With r2SCAN ΔSCF on r2SCAN+rVV10 geometries, we obtain for an N atom (bonded to 2 C and Zr, and to Si of the surface; one of 2 alike) of intact adsorbed ZrCp(NMe2)3 on SiO2 (amorphous, dried, strained and exposed Si, free OH: 1.4/nm²) (adsorption density 0.69 nm⁻²) (remark: its lab check passed, but had no case like this; one small patch, and a learned potential made the glass; the surface is metastable, as it has a lower form; partly dissociated, with a bond stretched by over 18%; at best metastable, as a reacted form is lower) a core-level N 1s binding energy (from the vacuum level of the adsorbate-free surface, calibrated to one measured line) of 405.02 eV. With DD-r2SCAN, we obtain for the Si-Zn pair (Si(Ga)–Zn(Ga)) in InGaZnO4 [P2/m, #10] (no cation disorder, net spin moment per supercell 1 μB in charge state +1 and 0 μB in charge state 0) (remark: the carrier changes its orbital on the way; from an extrapolated curve; such barriers missed their lab check, and real ones can be far lower) a classical capture barrier from the configuration-coordinate curves (hole capture at charge 0) of 0.00 eV.